Computed values

amorphous HfO2 with 6.7 F per nm², etch step *HfF4 + HCl(g) → *HfF4-Cl + H (on 1 O), where Cl is shared with Hf (HCl splitting its H-Cl bond), at a site where one Hf atom starts bonded to O at 1.96, O at 2.03, O at 2.03, F at 2.16, F at 2.18, F at 2.25, F at 2.43 Å, 1.19 nm² cell
functional: r²SCAN+rVV10
remark: one patch of a glass that a learned potential made; one site of one small amorphous model; the saddle covers only a later part of the step; the saddle may be that of another motion; the surface is metastable, as it has a lower form
Hf-Cl distance at the transition state (a bond that the reaction forms): 4.40 Å
Cl-H distance at the transition state (a bond that the reaction breaks): 2.14 Å
lower bound on the transition state's imaginary frequency: 83 cm-1

ordered Hf0.5Zr0.5O2 (Pc, No. 7), C–La defect pair (C_{O}–La_{Hf}), polar orthorhombic phase, Hf and Zr in alternate (001) planes, charge 0, spin 1/2, on the O site with 2 Hf and 2 Zr at a mean 2.19 Å, about C1 symmetry, nucleus: Hf with 6 O at 2.00 to 2.30 Å and 1 C at 2.17 Å, 2.17 Å from the atom with the most spin
functional: PBEsol on HSE06 geometries
remark: this charge is never the stable one; the isotropic part lacks core polarization
isotropic ¹⁷⁷Hf hyperfine coupling a: 2.79 MHz
axial ¹⁷⁷Hf hyperfine coupling b (A∥ = a + 2b): 1.93 MHz